Formula  Case  Theory  Remark  Result
interstitial H in amorphous In-Zn oxide (In:Zn = 5:1)  174-atom sample no. 3, Fermi level at the conduction band minimum, against ½H2  HISS  a learned potential made the glass; not checked against measurements  minimum formation energy among the sites for charge +1 -1.39 eV; formation energy E_f at the most favorable site for charge -1, with the -1 state restricted to the hydride 0.44 eV
H_i in a-InGaZnO₄ (quench rate 3 K/ps)  structure 7, 168 atoms per cell, E_F = E_C, μ = ½E(H₂)  r2SCAN meta-GGA  a learned potential made the glass; not checked against measurements  minimum formation energy among the sites for charge +1 -0.91 eV; formation energy E_f at the most favorable site for charge -1, with the -1 state restricted to the hydride 0.92 eV; defect formation energy at the lowest-energy site (q = -1, OH beside two trapped electrons) 0.30 eV
H_i in a-Ga-Zn-O (Ga:Zn = 1:2)  structure 7, 156 atoms per cell, E_F = E_C, μ = ½E(H₂)  HSE06 hybrid DFT  a learned potential made the glass; not checked against measurements; includes a lasting rearrangement of the glass  defect formation energy at the lowest-energy site (q = -1, OH beside two trapped electrons) 0.04 eV
interstitial H in amorphous In-Ga-Zn oxide (In:Ga:Zn = 2:1:1)  171-atom sample no. 7, Fermi level at the conduction band minimum, against ½H2  DD-PBE0  a learned potential made the glass; not checked against measurements  minimum formation energy among the sites for charge +1 -0.82 eV; formation energy E_f at the most favorable site for charge -1, with the -1 state restricted to the hydride 0.26 eV
oxygen vacancy in amorphous mixed In–Ga oxide, metal ratio In:Ga = 1:5  structure 2, 180 atoms per cell, E_F = E_C, μ = ½E(O₂)  HISS  a learned potential made the glass; not checked against measurements  minimum formation energy among the sites for charge +2 4.11 eV; minimum formation energy among the sites for charge 0 3.21 eV
oxygen vacancy in amorphous mixed In–Ga oxide, metal ratio In:Ga = 3:1  structure 1, 180 atoms per cell, E_F = E_C, μ = ½E(O₂)  HSE06 hybrid DFT  a learned potential made the glass; not checked against measurements  minimum formation energy among the sites for charge +2 1.46 eV
H_i in a-Ga-Zn-O (Ga:Zn = 5:1)  mean over samples, Fermi level at the conduction band minimum, against ½H₂  DD-PBE0  a learned potential made the glass; not checked against measurements  minimum formation energy among the sites for charge +1 0.17 eV; formation energy E_f at the most favorable site for charge -1, with the -1 state restricted to the hydride -0.31 eV
H_i in a-In-Ga-O (In:Ga = 2:1)  structure 8, 180 atoms per cell, E_F = E_C, μ = ½E(H₂)  HISS  a learned potential made the glass; not checked against measurements; includes a lasting rearrangement of the glass  defect formation energy at the lowest-energy site (q = -1, OH beside two trapped electrons) 0.26 eV
oxygen vacancy in amorphous mixed Ga–Zn oxide, metal ratio Ga:Zn = 1:1  structure 5, 162 atoms per cell, E_F = E_C, μ = ½E(O₂)  DD-PBE0  a learned potential made the glass; not checked against measurements; corrected for the glass's own relaxation  minimum formation energy among the sites for charge +2 4.49 eV; minimum formation energy among the sites for charge 0 3.05 eV
interstitial H in amorphous In-Ga-Zn oxide (In:Ga:Zn = 3:1:1)  168-atom sample no. 5, Fermi level at the conduction band minimum, against ½H2  DD-PBE0  a learned potential made the glass; not checked against measurements  minimum formation energy among the sites for charge +1 -0.85 eV; formation energy E_f at the most favorable site for charge -1, with the -1 state restricted to the hydride 0.46 eV
oxygen vacancy in amorphous mixed In–Ga oxide, metal ratio In:Ga = 1:1  structure 2, 180 atoms per cell, E_F = E_C, μ = ½E(O₂)  HSE06 (relaxed in HSE06)  a learned potential made the glass; not checked against measurements; corrected for the glass's own relaxation  minimum formation energy among the sites for charge +2 2.45 eV
oxygen vacancy in amorphous mixed Ga–Zn oxide, metal ratio Ga:Zn = 2:1  structure 2, 168 atoms per cell, E_F = E_C, μ = ½E(O₂)  HSE06 hybrid DFT  a learned potential made the glass; not checked against measurements  minimum formation energy among the sites for charge +2 3.38 eV; minimum formation energy among the sites for charge 0 2.79 eV
H_i in a-In-Zn-O (In:Zn = 1:3)  structure 6, 153 atoms per cell, E_F = E_C, μ = ½E(H₂)  r2SCAN meta-GGA  a learned potential made the glass; not checked against measurements  minimum formation energy among the sites for charge +1 -1.74 eV; formation energy E_f at the most favorable site for charge -1, with the -1 state restricted to the hydride 1.12 eV
H interstitial in amorphous In-Ga-Zn-O (In:Ga:Zn = 1:1:4)  structure 4, 156 atoms per cell, E_F = E_C, μ = ½E(H₂)  HISS  a learned potential made the glass; not checked against measurements  minimum formation energy among the sites for charge +1 -0.67 eV; formation energy E_f at the most favorable site for charge -1, with the -1 state restricted to the hydride -0.29 eV
interstitial H in amorphous In-Ga-Zn oxide (In:Ga:Zn = 5:1:6)  162-atom sample no. 5, Fermi level at the conduction band minimum, against ½H2  HSE06 (relaxed in HSE06)  a learned potential made the glass; not checked against measurements  minimum formation energy among the sites for charge +1 -1.07 eV; formation energy E_f at the most favorable site for charge -1, with the -1 state restricted to the hydride 0.54 eV; defect formation energy at the lowest-energy site (q = -1, OH beside two trapped electrons) -0.01 eV
vacant O site in amorphous Ga₂O₃  structure 2, 180 atoms per cell, E_F = E_C, μ = ½E(O₂)  HSE06 (relaxed in HSE06)  a learned potential made the glass; not checked against measurements  minimum formation energy among the sites for charge +2 3.39 eV; minimum formation energy among the sites for charge 0 2.77 eV